{"compound": "α-Li2IrO3", "space_group": "C2/m", "method": "r²SCAN", "formation energy per atom [eV/atom]": -1.54}